## KNaB12H12 (space group P1, No. 1)
r²SCAN results
volume: 10.1 Å³/atom